DFT results

[ωB97M-V//ωB97X-D3(BJ)] the gas-phase oxidative addition Ru(dmbd)(CO)2 + SiH4 → RuH(SiH3)(dmbd)(CO)2, dmbd: 2,3-dimethylbutadiene (remark: this method missed its lab check on transition metals' reaction enthalpies; the bond is only partly broken in the product): reaction enthalpy at 298 K = -112.9 kJ/mol, Gibbs energy of reaction at 100 °C and 1 bar = -52.4 kJ/mol, Gibbs energy of reaction at 200 °C and 1 bar = -36.5 kJ/mol, Gibbs energy of reaction at 300 °C and 1 bar = -20.8 kJ/mol, Gibbs energy of reaction at 400 °C and 1 bar = -5.4 kJ/mol
[RPBE//rev-vdW-DF2] surface reaction SiHF_ads → SiH_ads + F_ads on single-crystal Mo(110) (remark: not checked against measurements): reaction energy (each species adsorbed separately) = 0.28 eV
[harmonic transition-state theory on RPBE//rev-vdW-DF2] the reaction CH3CHCHC* → CH2CHCHC* + H* on Al-terminated θ-CuAl2(001): log10 of the forward rate constant in s⁻¹ (200 °C) = 1.8, log10 of the forward rate constant in s⁻¹ (300 °C) = 3.8, log10 of the forward rate constant in s⁻¹ (400 °C) = 5.2, log10 of the backward rate constant in s⁻¹ (300 °C, per site at unit coverages) = 5.6
[ωB97M(2)//PBE0-D3(BJ)] gas-phase reaction GaMe(NMe2)2 → Ga(NMe2)2 + Me (remark: not checked against measurements): bond dissociation enthalpy at 298 K = 327.2 kJ/mol
[ωB97M-V/C-PCM//B3LYP-D4] the aqueous cleavage of the Si-H bond of Si(GeH3)2F-H (a cluster model of SiGe) by HF2⁻, 3 further explicit waters, etchant at 1 mol/L, an alternative to the lowest path found, associative path (remark: this method missed its lab check; rough, as a constrained structure stands in for a saddle): Gibbs energy barrier at 25 °C (largest rise from the reactants or any minimum reached first) = 64.6 kJ/mol
[HISS] m-HfO2, interstitial N (N_i), total spin moment of 1 μB in the -2 charge state and 0 μB in the -3 charge state (remark: one charge is never the lowest (negative U); the same atoms are lower as another defect; such values missed their lab check): relaxation energy (charge -2, from the geometry of charge -3) = 1.99 eV, Huang Rhys factor (charge -2, from the geometry of charge -3) = 86, effective phonon energy (charge -2, along the -2/-3 configuration coordinate) = 21 meV, relaxation energy (charge -3, from the geometry of charge -2) = 1.95 eV, Huang Rhys factor (charge -3, from the geometry of charge -2) = 79, effective phonon energy (charge -3, along the -2/-3 configuration coordinate) = 22 meV
[r2SCAN on rescaled RPBE geometries] cubic Ni (Fm-3m, no. 225), C bound to a monovacancy, ferromagnetic state, vacancies in thermal equilibrium, CH4 and H2 partial pressures both 1 bar, provided no compound forms (remark: not checked against measurements; this functional tends to overestimate metals' moments): log10 of the solubility in C atoms per host atom (100 °C) = -39.7, log10 of the solubility in C atoms per host atom (400 °C) = -19.3, log10 of the solubility in C atoms per host atom (800 °C) = -9.6
[r2SCAN on r2SCAN+rVV10 geometries] a-SiOC (9 at.% C, H-free, Si42C10O64 supercell), one H2 molecule, single-cell bottleneck in a ring containing 6 silicon, 1 carbon and 5 oxygen atoms, center-to-nearest-atom distance 1.72 Å in the pristine glass, closest approach 2.18 Å between H and O (remark: not checked against measurements; the glass is a bond-switching model): barrier to permeation (highest point of the easiest path through the glass, relative to the free gas) = 1.11 eV, barrier to diffusion (highest point of the easiest path through the glass, relative to the lowest site) = 1.15 eV
[DFT-HSE06] α-Al2O3 (R-3c, no. 167), substitutional Zr on the Al site (ZrAl), charge 0, spin 1/2, about C1 symmetry, nucleus: Al with 6 O at 1.80 to 2.00 Å, 3.25 Å from the atom with the most spin (remark: the isotropic part lacks core polarization): isotropic ²⁷Al hyperfine coupling a = 16.5 MHz, axial ²⁷Al hyperfine coupling b (A∥ = a + 2b) = 0.85 MHz
[r2SCAN+rVV10] a free-standing (011) film of 8 cation layers cut from monoclinic (P21/c) Hf0.5Zr0.5O2, Hf and Zr in alternate planes, with 3 H2O taken up on each face per 38 Å² cell (remark: not checked against measurements): energy relative to the bulk monoclinic (P21/c) phase and free H2O at 0 K = -55.0 meV per cation
[transition-state theory on r2SCAN+rVV10] bare W(110) slab, tetrakis(tert-butoxo)hafnium adsorbed on a full inhibitor layer of ethanol (bound by EtOH → C2H5O* + ½ H2; 6.7 per nm²), less one molecule per cell,, surface cell area 1.48 nm² (remark: not checked against measurements; the reference layer relaxed to a lower form; with estimated vibrations): Arrhenius activation energy of molecular desorption (250 °C) = 0.82 eV, log10 of the prefactor of molecular desorption in s⁻¹ (250 °C) = 20.8, log10 of the rate constant of molecular desorption in s⁻¹ (150 °C) = 11.0, log10 of the rate constant of molecular desorption in s⁻¹ (250 °C) = 12.9
[rev-vdW-DF2] transition state for B penetration into the Al-terminated Al3Ta(110) surface, between the most favorable on-surface site and the most favorable site in the first 2.15 Å below the surface, 1.4 B atoms/nm² (remark: the saddle leads to a state with a displaced host atom): largest displacement of a host atom = 0.86 Å, strain energy of the host lattice = 1.59 eV
[PBE0-D3(BJ)//ωB97X-D3(BJ)] gas-phase dissociation nBu → CH3CH2CH2CH + H, parent molecule: butyl radical (remark: not checked against measurements; a ground state's spin is unsure): bond dissociation energy at 0 K = 4.48 eV
[ωB97M-V//ωB97X-D3(BJ)] the gas-phase dissociative electron attachment e⁻ + AlMe3(NCMe) → AlMe2(NCMe) + CH3⁻, NCMe: acetonitrile (remark: not checked against measurements): thermochemical threshold energy at 0 K = 3.14 eV
[PBEsol on r2SCAN geometries] cubic Cu (Fm-3m, no. 225), W replacing Cu at the coherent twin interface with (111) twin plane (remark: not checked against measurements): segregation energy (on the site nearest the fault plane, negative if bound) = 0.070 eV, segregation energy (on the lowest site near the fault, negative if bound) = -0.013 eV
[transition-state theory on ωB97M-V//r2SCAN+rVV10] amorphous SiO2 with 4.1 OH per nm², reaction O-[C6H15Si]* + HfCl4 → O-HfCl3* + [C6H15Si]Cl at a full inhibitor layer of butyl(dimethylamino)dimethylsilane (bound by SiMe2(nBu)(NMe2) + H* → SiC6H15* + C2H7N; 2.1 per nm²), 1.45 nm² cell, gas at 10 Pa (remark: not checked against measurements; one patch of a glass that a learned potential made; the slab has a lower form; with estimated vibrations): log10 of the net rate per site in s⁻¹, ignoring competing reactions (150 °C) = -12.7, log10 of the net rate per site in s⁻¹, ignoring competing reactions (250 °C) = -10.3, log10 of the net rate per site in s⁻¹, ignoring competing reactions (350 °C) = -8.7
[ωB97M-V/SMD//B3LYP-D4] the first intermediate in the aqueous cleavage of the Si-O bond of Si(NHSiH3)(OSiH3)(OH)-OSiH3 (a cluster model of silicon oxynitride) by acid hydrolysis with H3O⁺, 3 further explicit waters, etchant at 1 mol/L, associative path; at this point: adduct: Si-O Wiberg bond order (bond to the leaving group) = 0.70, intrinsic atomic orbital charge on the central Si = 1.86 e, intrinsic atomic orbital charge on the leaving O = -1.01 e
[r2SCAN-D4//ωB97X-D3(BJ)] gas-phase ion-pair formation e⁻ + SbH2(vinyl) → SbH(vinyl)⁺ + H⁻ + e⁻ (remark: not checked against measurements): thermochemical threshold energy at 0 K = 9.84 eV
[HSE06 on r2SCAN+rVV10 geometries] 2H-WS2 (P63/mmc) with 6.25% of the S atoms replaced by Br (2.3×10²¹ cm⁻³), bulk layered compound, periodic impurities in the neutral charge state, lattice vectors from r2SCAN+rVV10 before doping, SOC off (remark: not checked against measurements): shift of the valence band edge on doping (aligned at the host's cores) = -0.067 eV, spectral weight kept by the valence band edge = 96 %, share of the valence band edge on Br = 0.4 %, shift of the conduction band edge on doping (aligned at the host's cores) = -0.358 eV, spectral weight kept by the conduction band edge = 79 %, share of the conduction band edge on Br = 5.3 %
[DFT-r2SCAN] monoclinic (P21/c) Hf0.5Zr0.5O2 with Sr on 3.12% of the cation sites and compensating vacancies on 1.56% of the O sites, clamped to the polar phase's (111) plane at +1% biaxial strain, in its own lowest orientation, one quasi-random Zr16Hf15SrO63 cell (remark: not checked against measurements): computed band gap (counting any defect levels) = 4.15 eV
[rev-vdW-DF2] Al(C2H5)3Cl* -> Al(C2H5)3* + Cl* on γ-TiAl(110) with Al termination (remark: this method missed its lab check; only an estimate, as no saddle converged): activation barrier from the adsorbed reactant = 0.51 eV
[DD-RSH-CAM] zincite (ZnO), substitutional Li on the Zn site (LiZn): distance from the Li atom to its nearest neighbour, O (charge +1) = 1.86 Å, displacement of the Li atom from the lattice site (charge +1) = 0.36 Å, distance from the Li atom to its nearest neighbour, O (charge 0) = 1.89 Å, displacement of the Li atom from the lattice site (charge 0) = 0.31 Å, distance from the Li atom to its nearest neighbour, O (charge -1) = 1.97 Å, displacement of the Li atom from the lattice site (charge -1) = 0.01 Å
[CCSD(T)//PBE0-D3(BJ)] gas-phase reaction Ru(CO)4(NCMe) → Ru(CO)3(NCMe) + CO, NCMe: acetonitrile: bond dissociation enthalpy at 298 K = 102.1 kJ/mol
[r2SCAN+rVV10] bare Rh(111), Cl atom (bonded to B, and to Rh of the surface; one of 3 alike) of intact adsorbed BCl3, coverage 1.01 per nm² (remark: at best metastable, as a reacted form is lower): bond length Cl-B = 1.89 Å, bond length Cl-Rh (to the surface) = 2.54 Å, height above the adsorbate-free surface's top heavy atom = 2.5 Å
[rev-vdW-DF2//r2SCAN+rVV10] amorphous form of HfOF2, reaction Hf* + F* + CH4(g) → Hf(CH3)* + HF(g) at a top Hf atom (originally bonded to 6 F), 1.39 nm² supercell (remark: not checked against measurements; one site of one small amorphous model): reaction energy of the ligand's uptake = 2.35 eV
[optB88-vdW//rev-vdW-DF2] reaction Ru(MeCp)2* + O* → Ru(MeCp)* + cyclo[C(CH3)(O)CHCHCHCH]* on Ru(0001) (remark: the same calculation in rev-vdW-DF2 missed its lab check; only an estimate, as no saddle converged): activation barrier from the separately adsorbed reactants = 0.74 eV
[r2SCAN+rVV10//rev-vdW-DF2] Br atom transfer from adsorbed SiBrCH3 to the Si-terminated TaSi2(10-12) surface, leaving SiCH3* (remark: not checked against measurements): reaction energy (each species adsorbed separately) = -0.85 eV
[DFT-r2SCAN] amorphous oxide of In and Ga in the atomic ratio 3:1, O atom (bonded to 2 In and 1 Ga; 3.47 Å from the defect) at an O vacancy (charge +2; the missing O was bonded to 2 In and 1 Ga; nearest metals In at 2.5 Å, In at 2.6 Å, Ga at 2.9 Å, Ga at 3.1 Å and In at 3.5 Å) (remark: such values missed their lab check; a learned potential made the glass): quadrupole coupling C_Q of ¹⁷O = 5.52 MHz, field-gradient asymmetry η = 0.36
[LC-ωPBE-D3(BJ)/SMD//B3LYP-D4] OH⁻ attack in aqueous solution that breaks the Si–Si bond of SiH-Si below the dimer of a nine-atom Si(100) cluster passivated with hydrogen, associative attack at 1 molar etchant, with 3 more water molecules included explicitly (remark: this method missed its lab check): Gibbs energy of the product complex relative to the separated reactants (25 °C) = -51.6 kJ/mol
[DFT-PBEsol] TiO2:Nd,H (rutile, 1 Nd_Ti + 1 H_i in 8 f.u.), relaxed to zero stress, lowest-energy configuration sampled, SG P1 (remark: not checked against measurements; the rutile cell is partly reconstructed): lowest zone-center optical phonon (25-atom cell, no LO-TO splitting) = 62 cm-1, highest zone-center optical phonon (25-atom cell, no LO-TO splitting) = 3341 cm-1
[HSE06 on r2SCAN geometries] InGaZnO4 (amorphous, quench rate = 270 K/ps), In atom (with a share of the trapped electrons; neighbours O at 2.07, 2.19, 2.19, 2.23 and 2.41 Å; nearest metal In at 2.84 Å; 3.82 Å from the defect) at an O vacancy holding one H (charge -1; as H on metal; the missing O was bonded to 2 In and 1 Zn; nearest metals In at 1.9 Å, In at 2.0 Å, In at 2.6 Å, Ga at 3.2 Å and Ga at 3.3 Å) (remark: such values missed their lab check, which had only other elements; a learned potential made the glass; metals trap two of the electrons, and in HSE06 such forms are almost never as stable as charge +1; includes a lasting rearrangement of the glass): quadrupole coupling C_Q of ¹¹⁵In = -135 MHz, field-gradient asymmetry η = 0.35
[r2SCAN+rVV10] CoCp2 adsorbed on bare Si0.5Ge0.5(100), with buckled dimers (p(2×2)), coverage 0.82 per nm², intact (remark: partly dissociated, with a bond stretched by over 18%; one random arrangement of the alloy): deformation energy of the surface = 0.61 eV, deformation energy of the adsorbate = 2.30 eV, interaction energy of the deformed adsorbate and surface = -4.99 eV, nonlocal dispersion term of the adsorption energy = -0.58 eV